Calculated properties

PET-OMat-S (machine-learned potential) predicts that Ta2Ni [I4/mmm] has a second-order elastic constant C11 of 237.3 GPa, a second-order elastic constant C12 of 165.8 GPa, a second-order elastic constant C13 of 160.9 GPa, a second-order elastic constant C33 of 270.8 GPa and a second-order elastic constant C44 of 61.88 GPa.
PET-OMat-S (machine-learned potential) gives IrCo [Pm-3m] (remark: not the ground state) a second-order elastic constant C11 of 98.77 GPa, a second-order elastic constant C12 of 230.2 GPa and a second-order elastic constant C44 of 152.6 GPa.
DFT-r2SCAN predicts that CsGeSbCl6 [P312] (remark: doubtful: the cell is unstable against strain in DFT) has a second-order elastic constant C11 of 17.14 GPa, a second-order elastic constant C12 of 22.73 GPa, a second-order elastic constant C13 of 10.87 GPa, a second-order elastic constant C33 of 14.34 GPa and a second-order elastic constant C44 of 5.91 GPa.
PET-OMat-S (machine-learned potential) predicts that Sr2NiO3Br [P4/nmm] has a second-order elastic constant C11 of 105.4 GPa, a second-order elastic constant C12 of 29.13 GPa, a second-order elastic constant C13 of -0.65 GPa, a second-order elastic constant C33 of -3.11 GPa and a second-order elastic constant C44 of -24.95 GPa.
PET-OMat-S (machine-learned potential) predicts that Hf2Pd3Si4 [P-3m1] has a second-order elastic constant C11 of 143.2 GPa, a second-order elastic constant C12 of 95.23 GPa, a second-order elastic constant C13 of 107.7 GPa, a second-order elastic constant C33 of 158.0 GPa and a second-order elastic constant C44 of -19.72 GPa.
PET-OMat-S (machine-learned potential) predicts that YAg2Sb [P63/mmc] has a second-order elastic constant C11 of 85.89 GPa, a second-order elastic constant C12 of 106.7 GPa, a second-order elastic constant C13 of 39.79 GPa, a second-order elastic constant C33 of 108.2 GPa and a second-order elastic constant C44 of 26.58 GPa.
MACE-MPA-0 (machine-learned potential) predicts that ordered PdSi1.5Ge0.5 [Pn-3m] has a second-order elastic constant C11 of 146.9 GPa, a second-order elastic constant C12 of 111.0 GPa and a second-order elastic constant C44 of 0.00 GPa.
DFT-r2SCAN predicts that Sr3Lu2O5Te [P4/mmm] (on the lattice of Sr3Sc2O5Te) has a second-order elastic constant C11 of 155.2 GPa, a second-order elastic constant C12 of 192.5 GPa, a second-order elastic constant C13 of 79.61 GPa, a second-order elastic constant C33 of 126.8 GPa and a second-order elastic constant C44 of 38.70 GPa.